Computed values

According to rev-vdW-DF2, Mo2NbVSe8 (Pmm2) (remark: doubtful: it includes the strain energy of another functional's geometry) has a formation enthalpy of -0.7 eV atom⁻¹.
At the r2SCAN level, ordered Cd0.4Hg0.6S0.6Se0.4 (Imm2, orthorhombic) shows a formation enthalpy of -0.5 eV atom⁻¹.
According to LDA, SiTi2 (I4/mcm, tetragonal) (remark: doubtful: it includes the strain energy of another functional's geometry) has a formation enthalpy of -0.7 eV atom⁻¹.
At the r²SCAN+D3(BJ) level, TaSn3S8 (C2/m) shows a formation enthalpy of -0.7 eV atom⁻¹.
According to PBEsol, VNiGa (P63/mmc) has a formation enthalpy of -0.3 eV atom⁻¹.
At the BEEF-vdW level, TaMo3Ru10Co2 (I4/mmm) (remark: doubtful: it includes the strain energy of another functional's geometry) shows a formation enthalpy of 0.0 eV atom⁻¹.
According to MS1, MoPdSe6Zr (Cm, monoclinic) (remark: doubtful: it includes the strain energy of another functional's geometry) has a formation enthalpy of -0.7 eV atom⁻¹.
At the LDA level, ordered CuCoCl3I0.5Br0.5 (P1, triclinic) (remark: doubtful: it includes the strain energy of another functional's geometry) shows a formation enthalpy of -0.6 eV atom⁻¹.
At the BEEF-vdW level, BaHfSe4Sr (Pm, monoclinic) (remark: doubtful: it includes the strain energy of another functional's geometry) shows a formation enthalpy of -1.7 eV atom⁻¹.
According to r2SCAN, Ni9Ag2AuC3 (P-3m1) (remark: doubtful) has a formation enthalpy of 0.1 eV atom⁻¹.
According to PBEsol, AuKSSe (I4/m, tetragonal) has a formation enthalpy of -0.6 eV atom⁻¹.
At the PBEsol level, TaV5W4 (P4/mmm) shows a formation enthalpy of -0.1 eV atom⁻¹.
At the AM05 level, BiBrSr4Te2 (I4/mmm, tetragonal) (remark: doubtful: it includes the strain energy of another functional's geometry) shows a formation enthalpy of -1.7 eV atom⁻¹.
At the r²SCAN+D3(BJ) level, a 2D sheet of PtSe6SnV (Cm, monoclinic) (1L nanosheet) shows a formation enthalpy of -0.4 eV atom⁻¹.
According to HSE06, Ag3CuIn3 (P63/mmc) (remark: doubtful: it includes the strain energy of another functional's geometry) has a formation enthalpy of 0.0 eV atom⁻¹.
According to HSE06, AgCuGa2TeSe3 (P1) has a formation enthalpy of -0.5 eV atom⁻¹.
According to MACE-MPA-0 (machine-learned potential), HfZr3VN5 (I4mm) (remark: not the ground state) has a formation enthalpy of -1.6 eV atom⁻¹.
At the r2SCAN level, ordered In0.2Al0.4Ga0.4P0.6As0.4 (Cm, monoclinic) shows a formation enthalpy of -0.5 eV atom⁻¹.
At the HSE06 level, O6Ru2Sr (P-31m, trigonal) (remark: doubtful: it includes the strain energy of another functional's geometry) shows a formation enthalpy of -1.3 eV atom⁻¹.
At the MACE-MPA-0 (machine-learned potential) level, Au4PtY5 (P4/mmm, tetragonal) shows a formation enthalpy of -0.9 eV atom⁻¹.
According to LDA, Ti2NbIn (Fm-3m) (remark: doubtful: it includes the strain energy of another functional's geometry) has a formation enthalpy of -0.1 eV atom⁻¹.
At the SG4 level, Ag5Au6Cu (Immm, orthorhombic) (remark: doubtful: it includes the strain energy of another functional's geometry) shows a formation enthalpy of 0.0 eV atom⁻¹.
According to HSE06, La8AgSn2 (C2/m) (remark: doubtful: it includes the strain energy of another functional's geometry) has a formation enthalpy of -0.4 eV atom⁻¹.
At the HSE06 level, AlAsC2Nb4 (P-6m2, hexagonal) (remark: doubtful: it includes the strain energy of another functional's geometry) shows a formation enthalpy of -0.7 eV atom⁻¹.